Computed values

BaZnGe3 (I4mm, #107) | BLYP | density of states within about 0.2 eV of the Fermi energy: 0.317 states/eV per atom